Computed values

[mBEEF] H2LaO4Yb [Pm] (remark: doubtful: the cell and its end members may not have kept one structure): ΔE_mix vs. P21/m YbHO2 and P21/m LaHO2 = 31.08 meV per atom